| crystal | symmetry | system | functional | remark | surface energy [J m-2] | expt. |
|---|---|---|---|---|---|---|
| frohbergite (iron ditelluride) | - | (110) facet, slab thickness = 11.9 Å | RPBE | doubtful: it includes the strain energy of another functional's geometry | 0.7 | - |
| Ni3Pt | C2/m | (110) facet, slab thickness = 8.8 Å | PBE | - | 2.1 | - |
| SSeZn2 | R3m | (11-20) facet, slab thickness = 3.9 Å | RPBE | doubtful: it includes the strain energy of another functional's geometry | 0.1 | - |
| NOTa | C2/m | (001) facet, slab thickness = 19.2 Å | PBE | doubtful: it includes the strain energy of another functional's geometry | 1.1 | - |
| trigonal tellurium | - | (10-11) facet, slab thickness = 9.6 Å | WC | doubtful: it includes the strain energy of another functional's geometry | 0.2 | - |
| body-centered cubic gold | - | (110) facet, slab thickness = 7.0 Å | AM05 | doubtful: it includes the strain energy of another functional's geometry | 1.1 | Au (Fm-3m): mean surface energy 1.4 J/m² (solid-vapor) |
| Pb6S5Se | C2/m | (100) surface, 12.8 Å film | PBE | - | 0.3 | - |
| MnP-type NiSi | Pnma | (001) surface, 11.3 Å film | SevenNet-l3i5 (machine-learned potential) | - | 1.7 | - |
| gadolinium chloride (GdCl3) | P63/m | (0001) facet, slab thickness = 8.1 Å | PBEsol | doubtful: it includes the strain energy of another functional's geometry | 0.4 | - |
| NiRu | C2/m | (100) facet, slab thickness = 4.2 Å | LDA | - | 2.9 | - |
| zirconium disulfide (ZrS2) | P21/c | (001) facet, slab thickness = 15.6 Å | r2SCAN | doubtful: it includes the strain energy of another functional's geometry | 0.9 | - |
| AuHf2 | I4/mmm | (001) facet, slab thickness = 17.6 Å | LDA | doubtful: it includes the strain energy of another functional's geometry | 3.0 | - |
| HfO6Ta2 | I4/mmm | (100) facet, slab thickness = 7.1 Å | MACE-MPA-0 (machine-learned potential) | - | 0.7 | - |
| NiPdSi2 | P21 | (100) facet, slab thickness = 4.5 Å | MACE-MPA-0 (machine-learned potential) | - | 0.9 | - |
| InGaAl2P4 | P3m1 | (11-20) surface, 7.8 Å film | SevenNet-0 (machine-learned potential) | - | 0.6 | - |
| rhombohedral lithium niobate | R3c | (11-20) facet, slab thickness = 10.3 Å | revTPSS | doubtful: it includes the strain energy of another functional's geometry | 1.0 | - |
| C2TaY | R-3m | (11-20) facet, slab thickness = 9.7 Å | r2SCAN | - | 2.4 | - |
| Cd2SSe | R-3m | (11-20) facet, slab thickness = 4.0 Å | PET-MAD-S 1.6 (machine-learned potential) | - | 0.4 | - |
| AlSi2Y2 | Immm | (100) facet, slab thickness = 6.1 Å | PBE | doubtful: it includes the strain energy of another functional's geometry | 1.4 | - |
| PtPdGe2 | Pmn21 | (100) surface, 9.1 Å film | r2SCAN | doubtful: it includes the strain energy of another functional's geometry | 1.3 | - |
| ZrTi5N6 | C2/m | (100) surface, 19.2 Å film | LDA | doubtful: it includes the strain energy of another functional's geometry | 2.1 | - |
| pyrite-type tin dioxide | - | (001) facet, slab thickness = 7.7 Å | PBEsol | - | 1.6 | - |
| tungsten phosphide (WP) | P-6m2 | (11-20) facet, slab thickness = 8.0 Å | PBEsol | - | 2.7 | - |
| Al2NP | P3m1 | (11-20) facet, slab thickness = 7.0 Å | PET-OMAD-S (machine-learned potential) | - | 0.5 | - |